Calculated properties

1. Hf4Zr2C3N3 [C2/m]: PBE (remark: doubtful: it includes the strain energy of another functional's geometry) ΔE_mix vs. C2/m Zr2CN and C2/m Hf2CN 3.455 meV/atom